Q: What does r2SCAN give for Na5Sb2H (R3m, No. 160)?
A: The mean atomic volume is 26.5 Å^3/atom.

Q: What does r2SCAN give for Mg3NiPt2Sn3 (P3m1, No. 156)?
A: The ρ is 8.07 g cm⁻³, the signed distance to the hull of all other phases (positive above) is 12 meV atom⁻¹, the cohesive energy of the solid is 4.00 eV atom⁻¹ and the N(EF) is 0.44 per eV per atom.

Task: estimate the r2SCAN result for ScTiCN (R3m, No. 160).
Answer: formation energy -1.44 eV atom⁻¹

Q: What does r²SCAN+rVV10 give for Zr2(CN2)N2 (P-3m1)?
A: The formation energy is -1.33 eV atom⁻¹.